Computed values

1. ZrSiN2O (No. 9): SevenNet-l3i5 (machine-learned potential) mean atomic volume 16 A^3/atom
2. Ga4PAs2Sb (I-42m): DFT (PBEsol) mean atomic volume 23 A^3/atom